Computed values

[DFT-r2SCAN] Nb2N in P-31m, interstitial C, another low site, C takes a site of N and pushes that atom out, C next to 6 Nb and 1 N, host N displaced off the lattice sites, 0.14 Å from the nearest ideal N site: C LVM energy (lowest of 3 modes, fixed host) = 76 meV, second-lowest of the three local vibrational mode energies of C (host atoms fixed) = 76 meV, ħω_max of the three C modes (fixed host) = 81 meV